First-principles data

B₃N₂As (space group P6̄m2) was studied in HSEsol, where its theoretical smallest direct gap equals 0.315 eV.
Within GW (G₀W₀@PBE), AlInGa₂O₆ (space group P3̄m1) (+1% biaxial strain in the (0001) plane) is found to have a theoretical smallest direct gap of 3.772 eV.
Within DFT-r2SCAN, SnGe₃Si₂N₈ (space group Pm) (+3.6% biaxial strain in the (001) plane) is found to have a theoretical smallest direct gap of 2.484 eV.
Within HSE06@PBE, InGaAsP (space group Cm) (-1% biaxial strain in the (010) plane) is found to have a theoretical smallest direct gap of 0.895 eV.